{"formula": "Ir4OsNiLi2 (101)", "sg": "Pmm2, orthorhombic", "case": "spin-paired calculation", "xc": "r2SCAN", "surface energy γ [J/m^2]": 2.22}
{"formula": "Sc2GeN (10-10)", "sg": "P63/mmc, hexagonal", "xc": "r2SCAN", "work function [eV]": 3.22}